Calculated properties

We ran r2SCAN on a neutral Ag monovacancy (V_Ag) in lithium silver oxide (LiAgO) (No. 139) (silver-rich environment) and found that its E_f is 1.4 eV.